Computed values

When FeGe2 (space group Fmmm) (biaxially strained by -2% in the (110) plane) is calculated with RPBE, the net moment is 0.00 μB/atom.
When zinc-blende BeS (space group F-43m) is calculated with PBE (remark: without LO-TO splitting), the top optical phonon is 559 cm-1.